Within r²SCAN, the (11-20) surface of YCuSi (P63/mmc) (8.2 Å film) is found to have an E_vac − EF of 3.66 eV.
a (100)-oriented La2Ir2Pt2P3 surface (I-4m2) (d_slab = 8.2 Å) was studied in optB88-vdW, where its E_vac − EF equals 4.25 eV.
a (100)-oriented Cu8Se surface (I4/mmm) (d_slab = 3.9 Å) was studied in HSE06 (remark: doubtful: the cells may differ in a second way, such as a distortion that only some of them made, so their differences needn't come from the stated change), where its E_vac − EF equals 3.81 eV.
Within optB88-vdW, a (110)-oriented film of Cs2NaScH6 (roughly 9 Å in thickness, outermost H sites occupied by I) is found to have an E_vac − EF of 3.31 eV.
The (11-20) surface of LaAu2AgAl2 (P-3m1) (11.0 Å film) was studied in rev-vdW-DF2, where its E_vac − EF equals 4.19 eV.
The (100) surface of La5IrGa2 (Pbam) (11.9 Å film) was studied in r²SCAN, where its E_vac − EF equals 2.45 eV.
A (0001)-oriented film of BaMo3Te3 (roughly 11 Å in thickness, outermost Ba sites occupied by Sr) was studied in HISS, where its E_vac − EF equals 3.36 eV.
Within r²SCAN, the (110) surface of TiTaMoIr (F-43m) (8.9 Å film) is found to have an E_vac − EF of 4.63 eV.
Within r²SCAN, a (110)-oriented TiWCr2N2 surface (P4mm) (d_slab = 8.3 Å) is found to have an E_vac − EF of 3.87 eV.
Within r²SCAN, a (100)-oriented LaTaGe surface (P4/nmm) (d_slab = 6.1 Å) is found to have an E_vac − EF of 3.35 eV.
Within TM, a two-dimensional structure of Sn2S3Te (Pmc21) (number of layers: 2) (remark: doubtful) is found to have an E_vac − EF of 5.68 eV.
The (001) surface of Ti2Ge (I4/mmm) (7.1 Å film) was studied in TM, where its E_vac − EF equals 3.57 eV.
a (101)-oriented CrRh2 surface (I4/mmm) (d_slab = 12.9 Å) was studied in GGA-PBEsol, where its E_vac − EF equals 4.63 eV.
Within r²SCAN, a (11-20)-oriented film of Pt2ZnGe2 (~9 Å thick, indexed on the ordered crystal's axes, outermost Pt replaced by Pd) is found to have an E_vac − EF of 4.54 eV.
a (110)-oriented Ca2Pd2Au3 surface (C2/m) (d_slab = 12.0 Å) was studied in GGA-PBEsol, where its E_vac − EF equals 3.35 eV.
a (010)-oriented ZrPt4Pd surface (Cmcm) (d_slab = 17.8 Å) was studied in TASK, where its E_vac − EF equals 4.34 eV.